First-principles data

Calculations on Sr7Cu8NiO16 [Cm] with r2SCAN+U yield an E$_{f}$ of -1.80 eV per atom. Calculations on the (20-1) facet of monoclinic FeGaLa$_{2}$O$_{6}$ [P2$_{1}$/c] with r2SCAN+U yield a surface formation energy of 1.30 J m-2. With r2SCAN, we obtain for cubic SnTa$_{3}$ [Pm-3n] a magnetic moment of 0.00 Bohr magnetons per atom. Calculations on triclinic O$_{10}$Si$_{3}$SrY$_{2}$ [P-1] with HSE06 yield a theoretical band gap of 6.86 eV. Calculations on rhombohedral Ho$_{3}$O$_{6}$Sc [R-3] with r2SCAN yield an E$_{f}$ of -3.92 eV per atom. With r2SCAN, we obtain for orthorhombic Hf$_{3}$P$_{2}$ [Pnma] a magnetic moment of 0.00 Bohr magnetons per atom. With r2SCAN, we obtain for Y8Sc23TcO48 [P2] (remark: the magnetic order is undecided) a magnetic moment of 0.03 Bohr magnetons per atom. Calculations on pyrochlore Mn$_{2}$O$_{7}$Y$_{2}$ with a search for hops corrected in HSE06 (with a learned potential, which alone relaxed some or all structures) yield a HSE06 diffusion barrier for interstitial copper along the most favourable path of 1.975 eV.